DFT results

Within LDA, a rutile-based superlattice of TiO$_2$ and HfO$_2$ layered parallel to the (101) plane (Pc phase at zero stress, repeating sequence of 1 and 3 cation layers, referred to the undistorted rutile axes) (remark: not checked against measurements; the cell is polar, so this may be a frozen ferroelectric's response; undoped rutile TiO2 comes out much too soft) is found to have an ionic polarization P$_{ion}$ (nominal charges) of 7.5 μC/cm².